Simulation summary

formula; space group; case; method; result
CdZn7S5Se3; P3m1; -; r2SCAN; "lattice constant a 3.922 Å; lattice constant c 25.78 Å; density 4.678 g/cm³; mean distance to the nearest neighbour 2.370 Å"
La7YO12; Pm; under 6 GPa; r2SCAN; "lattice constant a 6.156 Å; lattice constant b 3.523 Å; lattice constant c 13.60 Å; density 7.056 g/cm³; mean distance to the nearest neighbour 2.378 Å; shortest distance from Y to its first shell of neighbours 2.305 Å"